Calculated properties

Calculations on TiBrCl(100) surface [P4/nmm] (6.9 Å slab) with DFT-PBE yield a mean distance to the nearest neighbour of 2.620 Å, a distance between the film's outermost nuclei of 5.420 Å and a shortest distance between two atoms of 2.511 Å.
Calculations on CrB-type YbSi(001) surface (7.7 Å slab) with DFT-PBEsol yield a mean distance to the nearest neighbour of 2.712 Å, a distance between the film's outermost nuclei of 6.130 Å and a shortest distance between two atoms of 2.360 Å.
Calculations on Ta2NbCN2(010) surface [Amm2] (13.8 Å slab) with DFT-PBE yield a mean distance to the nearest neighbour of 2.073 Å, a distance between the film's outermost nuclei of 12.90 Å and a shortest distance between two atoms of 1.979 Å.
With DFT-PBE, we obtain for CoNiGeSi(100) surface [P21] (13.7 Å slab) a mean distance to the nearest neighbour of 2.338 Å, a distance between the film's outermost nuclei of 12.52 Å and a shortest distance between two atoms of 2.285 Å.
With DFT-PBEsol, we obtain for a thin film exposing the (001) face of Cu3Al2 (approximately 10 Å in thickness, {103}-oriented in the parent tetragonal frame, cobalt in place of the outermost aluminum) a mean distance to the nearest neighbour of 2.426 Å and a distance from a replaced site to the nearest atom of the rest of the film of 2.422 Å.
Calculations on InBPAs(11-20) surface [P3m1] (5.6 Å slab) with DFT-PBEsol yield a mean distance to the nearest neighbour of 2.103 Å, a distance between the film's outermost nuclei of 4.294 Å and a shortest distance between two atoms of 1.882 Å.
With PBE+D3(BJ), we obtain for a 2D sheet of HfSnSe4 [C2/m] (2-layer slab) a mean distance to the nearest neighbour of 2.686 Å, a height between the outermost atoms of 9.371 Å and a mean spacing of the layers of 6.166 Å.
With DFT-PBE, we obtain for MgPb4SnS6(110) surface [P2/m] (10.8 Å slab) a mean distance to the nearest neighbour of 2.692 Å, a distance between the film's outermost nuclei of 9.218 Å and a shortest distance between two atoms of 2.512 Å.
With DFT-PBE, we obtain for the (11-20) surface of TaCu [R-3m] (8.4 Å film) a mean distance to the nearest neighbour of 2.628 Å, a distance between the film's outermost nuclei of 6.751 Å and a shortest distance between two atoms of 2.605 Å.
Calculations on Li2RhPtGa4(10-10) surface [R-3m] (3.8 Å slab) with DFT-PBE yield a mean distance to the nearest neighbour of 2.544 Å, a distance between the film's outermost nuclei of 3.815 Å and a shortest distance between two atoms of 2.435 Å.
Calculations on NaBiSSe(11-20) surface [R3m] (4.1 Å slab) with DFT-PBE yield a mean distance to the nearest neighbour of 2.626 Å, a distance between the film's outermost nuclei of 2.095 Å and a shortest distance between two atoms of 2.541 Å.
With DFT (LDA), we obtain for the (001) face of stolzite (PbWO4) (5.8 Å slab) a mean distance to the nearest neighbour of 1.921 Å, a distance between the film's outermost nuclei of 4.231 Å and a shortest distance between two atoms of 1.764 Å.
Calculations on ordered Sn0.5Si0.5O2(100) surface [P-421m] (4.5 Å slab) with DFT-r2SCAN yield a mean distance to the nearest neighbour of 1.684 Å, a distance between the film's outermost nuclei of 4.007 Å and a shortest distance between two atoms of 1.620 Å.
Calculations on KIn2Ga2(100) surface [I4/mmm] (11.5 Å slab) with DFT-PBEsol yield a mean distance to the nearest neighbour of 2.846 Å, a distance between the film's outermost nuclei of 9.704 Å and a shortest distance between two atoms of 2.534 Å.
With DFT-PBEsol, we obtain for ordered NiGe0.5Si0.5(110) surface [Pmm2] (4.5 Å slab) a mean distance to the nearest neighbour of 2.325 Å, a distance between the film's outermost nuclei of 2.643 Å and a shortest distance between two atoms of 2.297 Å.
Calculations on RbTlSnF6(11-20) surface [P3m1] (6.2 Å slab) with DFT-PBE yield a mean distance to the nearest neighbour of 2.139 Å, a distance between the film's outermost nuclei of 4.418 Å and a shortest distance between two atoms of 1.982 Å.
With DFT-PBEsol, we obtain for CoCuSi2(010) surface [Pmn21] (15.5 Å slab) a mean distance to the nearest neighbour of 2.286 Å, a distance between the film's outermost nuclei of 14.30 Å and a shortest distance between two atoms of 2.229 Å.
With r²SCAN+D3(BJ), we obtain for a 2D sheet of HfTaTe4 [P2/m] (1 layer thick) a mean distance to the nearest neighbour of 2.822 Å, a height between the outermost atoms of 3.584 Å, a lattice constant a of 3.823 Å and a lattice constant b of 6.628 Å.
Calculations on MnZnO2(11-20) surface [P-6m2] (5.3 Å slab) with DFT-PBEsol (remark: not the ground state) yield a mean distance to the nearest neighbour of 1.990 Å, a distance between the film's outermost nuclei of 3.499 Å and a shortest distance between two atoms of 1.955 Å.
Calculations on Cs2ZrF6(10-10) surface [P-3m1] (21.4 Å slab) with DFT (LDA) yield a mean distance to the nearest neighbour of 2.199 Å, a distance between the film's outermost nuclei of 19.43 Å and a shortest distance between two atoms of 1.965 Å.
With DFT-PBE, we obtain for ε-Ti2N(100) surface (5.0 Å slab) a mean distance to the nearest neighbour of 2.020 Å, a distance between the film's outermost nuclei of 3.742 Å and a shortest distance between two atoms of 1.976 Å.
With DFT-PBEsol, we obtain for AuCuIn8(010) surface [C222] (17.9 Å slab) a mean distance to the nearest neighbour of 2.729 Å, a distance between the film's outermost nuclei of 14.90 Å and a shortest distance between two atoms of 2.710 Å.
Calculations on CuInAl(110) surface [Fmmm] (8.8 Å slab) with DFT-PBEsol yield a mean distance to the nearest neighbour of 2.521 Å, a distance between the film's outermost nuclei of 8.094 Å and a shortest distance between two atoms of 2.457 Å.
Calculations on a 2D sheet of NbZrS2Te2 [P2/m] (1 layer thick) with r²SCAN+D3(BJ) yield a mean distance to the nearest neighbour of 2.611 Å, a height between the outermost atoms of 3.837 Å, a lattice constant a of 3.613 Å and a lattice constant b of 6.351 Å.
With DFT-PBE, we obtain for the (010) surface of Pt2GeSi [P21/m] (5.5 Å film) a mean distance to the nearest neighbour of 2.430 Å, a distance between the film's outermost nuclei of 3.846 Å and a shortest distance between two atoms of 2.383 Å.
With DFT-PBE, we obtain for the (110) surface of zinc-blende AlP [F-43m] (11.7 Å film) a mean distance to the nearest neighbour of 2.356 Å, a distance between the film's outermost nuclei of 10.10 Å and a shortest distance between two atoms of 2.332 Å.
Calculations on NbCo2SbS2(100) surface [Pmn21] (5.4 Å slab) with DFT-PBEsol yield a mean distance to the nearest neighbour of 2.208 Å, a distance between the film's outermost nuclei of 4.581 Å and a shortest distance between two atoms of 2.102 Å.
Calculations on CrB-type NiB(100) surface (5.8 Å slab) with DFT-PBEsol yield a mean distance to the nearest neighbour of 1.872 Å, a distance between the film's outermost nuclei of 4.504 Å and a shortest distance between two atoms of 1.580 Å.
Calculations on ordered Mg0.2Zn0.8S(11-20) surface [R3m] (5.8 Å slab) with DFT-PBE yield a mean distance to the nearest neighbour of 2.307 Å, a distance between the film's outermost nuclei of 4.262 Å and a shortest distance between two atoms of 2.265 Å.
With rev-vdW-DF2, we obtain for a 2D sheet of tetragonal BiOI [P4/nmm] (2-layer slab) a mean distance to the nearest neighbour of 2.699 Å, a height between the outermost atoms of 15.45 Å and a mean spacing of the layers of 9.264 Å.
Calculations on ordered Hf0.5Ti0.5Si(010) surface [Pmn21] (19.9 Å slab) with DFT-PBEsol yield a mean distance to the nearest neighbour of 2.497 Å, a distance between the film's outermost nuclei of 18.33 Å and a shortest distance between two atoms of 2.389 Å.
Calculations on YPt2Ga2(100) surface [I4/mmm] (8.3 Å slab) with DFT-PBE yield a mean distance to the nearest neighbour of 2.595 Å, a distance between the film's outermost nuclei of 6.942 Å and a shortest distance between two atoms of 2.471 Å.